First-principles data

[Ir(OH)4(H2O)2]− in water, singlet state, octahedral geometry / B3LYP-D4/C-PCM with no outer waters / harmonic frequency of the highest-energy normal mode 3782 cm⁻¹
Mo(110) (clean surface), ordered monolayer of the thiol C11H22S (R-SH → RS* + ½ H2, R = undec-10-enyl) / rev-vdW-DF2 (remark: not checked against measurements; a small difference, which magnifies errors) / reaction energy per additional molecule as coverage goes from 3.58 to 4.09 nm⁻² (negative if favourable) -3.1 eV / reaction energy per additional molecule as coverage goes from 4.09 to 4.77 nm⁻² (negative if favourable) -3.2 eV
TiCl2 + NH2 dissociation channel of the isolated TiCl2(NH2) molecule / B2GP-PLYP-D3(BJ)//ωB97X-D3(BJ) (remark: not checked against measurements) / bond dissociation energy D_0 3.84 eV
an isolated pair of neutral Sb and Os atoms, lowest electronic state found, relative to the separate atoms / scalar-relativistic LDA (remark: not checked against measurements) / pair potential V(r) at r = 0.4 Å 8398.3 eV / pair potential V(r) at r = 0.45 Å 5821.4 eV / pair potential V(r) at r = 0.5 Å 4169.6 eV / pair potential V(r) at r = 0.6 Å 2292.9 eV / pair potential V(r) at r = 0.7 Å 1312.8 eV / pair potential V(r) at r = 0.8 Å 772.9 eV
clean Si0.75Ge0.25(001)-(2×1) at the in-plane lattice constant of Si (−1.0% strain), reaction PH3(g) → PH2* + H* (dissociative adsorption; PH2 goes to the Si atom and H to the Ge atom) at the two atoms of one dimer (bare Si and bare Ge), 2.36 nm² surface cell / transition-state theory on RPBE//r2SCAN+rVV10 (remark: r2SCAN+rVV10 missed its lab check on barriers; one random arrangement of the alloy) / log10(rate/s⁻¹) per free site from the gas at 1 Torr, 400 °C 0.4 / log10(rate/s⁻¹) per free site from the gas at 1 Torr, 600 °C 0.9 / log10(rate/s⁻¹) per free site from the gas at 1 Torr, 800 °C 1.2 / log10(rate/s⁻¹) per free site from the gas at 1 Torr, 1000 °C 1.5 / lg(k/s⁻¹), adsorbed state → TS, at 400 °C 6.6 / lg(k/s⁻¹), adsorbed state → TS, at 600 °C 8.0
reaction Mo(C6H6)* → Mo(cyclo[CCHCHCHCHCH])* + H* on Si-terminated hexagonal MoSi2(10-11) / r2SCAN+rVV10//rev-vdW-DF2 (remark: the same calculation in rev-vdW-DF2 missed its lab check) / activation energy from the adsorbed reactant 2.13 eV
silanol-terminated SiO2(101) in the α-cristobalite structure, αOH = 4.9 OH/nm² (single silanols only), reaction O-HfCl3* + N2H4 → O-HfCl2(NHNH2)* + HCl (co-reactant's ligand exchange; following O-H* + HfCl4 → O-HfCl3* + HCl; the grafted Hf is bonded to one O and one OH of the surface), 1.63 nm² surface cell / transition-state theory on RPBE//r2SCAN+rVV10 (remark: r2SCAN+rVV10 missed its lab check on barriers; the products lie above the transition state; the saddle may be that of another motion) / log10(rate/s⁻¹) per free site from the gas at 1 Torr, 300 °C -1.8 / log10(rate/s⁻¹) per free site from the gas at 1 Torr, 400 °C -1.3 / lg(k/s⁻¹), adsorbed state → TS, at 100 °C 0.4 / lg(k/s⁻¹), adsorbed state → TS, at 200 °C 3.2 / lg(k/s⁻¹), adsorbed state → TS, at 300 °C 5.1 / lg(k/s⁻¹), adsorbed state → TS, at 400 °C 6.4
gaseous FeF2(CO)3, name: tricarbonyldifluoroiron / ωB97M-V//ωB97X-D3(BJ) (remark: not checked against measurements) / IP_vert 9.14 eV
amorphous InGaZnO4 of low density (5.24 g/cm³), O atom (bonded to 1 In and 2 Ga at 1.82 to 2.26 Å), defect-free, quenched sample 6 / r2SCAN with semicore states (remark: such values missed their lab check; a learned potential made the glass) / ¹⁷O NMR quadrupolar coupling parameter C_Q 5.68 MHz
hexafluorobutadiene adsorbed on Si(100)-(2×1), with one NH2 and one H on each dimer, and every NH2 on the same side of the row, not dissociated, surface concentration 0.85E14 cm-2 / r2SCAN+rVV10 (remark: at best metastable, as a reacted form is lower in r2SCAN+rVV10) / surface preparation energy (distortion to the adsorption geometry) 0.01 eV / E_def(adsorbate) 0.00 eV / interaction energy of adsorbate and substrate frozen in their adsorbed geometries -0.44 eV / non-local van der Waals contribution to the adsorption energy -0.26 eV
CaAu2Si2 (space group I4/mmm), cell and coordinates from the r²SCAN meta-GGA / LAK / ρ₀λ product along a (constant mean free path approximation) 16.2 ×10⁻¹⁶ Ω m² / (ρ₀λ)_c, constant mean free path 13.0 ×10⁻¹⁶ Ω m² / ρ0λ from the directionally averaged conductivity in the constant-mean-free-path approximation 15.0 ×10⁻¹⁶ Ω m²
cuprite (copper(I) oxide), Ni at an interstitial site (Ni_i) / DFT-r2SCAN (remark: a lower state may be missing) / number of unpaired spins in charge state +1 1 / number of unpaired spins in charge state 0 0.0 / Ni site-projected magnetic moment inside the PAW augmentation sphere, defect charge +1 0.58 Bohr magnetons
Ru(acac)3* decomposition to Ru(acac)2* and acac* over Ru(10-11), acac: acetylacetonate / optB88-vdW//rev-vdW-DF2 (remark: this method puts whole depositions too far uphill; close to its periodic image, so may depend on the cell's size) / reaction energy at infinite separation of the adsorbed species -0.61 eV
gaseous Rh(NMe2), name: (dimethylamido)rhodium / ωB97M-V//ωB97X-D3(BJ) (remark: not checked against measurements; a ground state's spin is unsure) / adiabatic IE 6.74 eV
amorphous 4:1:1 indium-gallium-zinc oxide, O atom (neighbours Ga at 1.85 Å (which has 4 O), In at 2.15 Å (6 O), In at 2.20 Å (5 O), In at 2.54 Å (6 O)), defect-free quenched configuration #1, spectral broadening 1 eV, measured ZnO peak used as the energy calibration standard / LAK with a full core hole on r2SCAN geometries (remark: not checked against measurements; a learned potential made the glass) / σ_peak (O K-edge absorption, 1st of 2 peaks) 0.83 Mb / O K-edge XAS peak cross-section (peak 2 of 2) 0.94 Mb
InP (space group P63mc), slip by 1/3[-1-123] on (11-22), between atomic planes 1.33 Å apart / PBEsol on r2SCAN geometries (remark: not checked against measurements) / unstable SFE with out-of-plane relaxation only 1546 mJ/m²
gas-phase reaction Ta(OtBu)5 → Ta(OH)(OtBu)4 + Me2C=CH2 / r2SCAN-D4//PBE0-D3(BJ) (remark: not checked against measurements) / reaction enthalpy at 298 K 60.8 kJ/mol
amorphous Ga2O3 (a-Ga2O3), O atom (neighbours Ga at 1.85 Å (which has 4 O), Ga at 1.85 Å (5 O), Ga at 2.08 Å (6 O)), defect-free quenched configuration #1, spectral broadening 1 eV, measured ZnO peak used as the energy calibration standard / LAK with a full core hole on r2SCAN geometries (remark: such values missed their lab check; a learned potential made the glass) / O K-edge onset energy (σ = 0.25 Mb) 532.50 eV / normalized first moment of the O K-edge XAS spectrum over 528–548 eV 538.69 eV / O K-edge XAS peak position (1st of 3 peaks) 534.9 eV / energy of the 2nd of 3 maxima in the oxygen K-edge X-ray absorption spectrum 540.7 eV / E_peak (O K-edge absorption, peak 3 of 3) 544.8 eV
monoclinic HfO2 (space group P21/c), Si on Hf's site next to a vacancy of O, charge +1, spin 1/2, on the O site with 3 Hf at a mean 2.08 Å, about C1 symmetry, nucleus: O with 3 Hf at 2.04 to 2.11 Å, 3.53 Å from the atom with the most spin / r2SCAN on HSE06 geometries (remark: this charge is never the stable one) / CQ(¹⁷O) 0.73 MHz / ∫(ρ↑ − ρ↓) dV over the atom's Voronoi cell 0.055 electrons
the gas-phase dissociation Si(O)MeF → SiOF + CH3 / PBE0-D3(BJ)//ωB97X-D3(BJ) (remark: not checked against measurements) / bond dissociation energy D_0 3.69 eV
gaseous TiCp2⁺, doublet, cation of: bis(cyclopentadienyl)titanium / ωB97X-D3(BJ) / net atomic charge of titanium in the Hirshfeld scheme 0.51 e / Hirshfeld charge per Cp ligand 0.24 e / Ti Hirshfeld spin population 0.91 / Hirshfeld spin population on each cyclopentadienyl ligand 0.04
an isolated pair of neutral Mo and Pt atoms, lowest electronic state found, classical scattering by the repulsive part of the potential, Mo striking Pt at rest, by laboratory energy / scalar-relativistic r2SCAN (remark: not checked against measurements) / Sn at 149 eV 327 eV Å² / Sn at 448 eV 662 eV Å² / Sn at 1492 eV 1320 eV Å² / Sn at 4476 eV 2210 eV Å²
β-Si3N4(0001) with F and NH coverages of 6.0 and 6.0 nm⁻², respectively, reaction Si* + F* + Hacac(g) → Si(acac)* + HF(g) at a top Si atom (originally bonded to 3 N and 1 F), 1.50 nm² surface cell / rev-vdW-DF2//r2SCAN+rVV10 (remark: not checked against measurements) / ligand uptake energy (negative = exothermic) 0.62 eV
neutral P atom interacting with a neutral Bi atom in vacuum, lowest-energy state found, with respect to the isolated atoms / scalar-relativistic LDA (remark: not checked against measurements; lacks spin-orbit coupling, which matters here) / pair potential V(r) at r = 1.6 Å 8.641 eV / pair potential V(r) at r = 1.8 Å 0.115 eV / pair potential V(r) at r = 2 Å -3.446 eV / pair potential V(r) at r = 2.2 Å -4.524 eV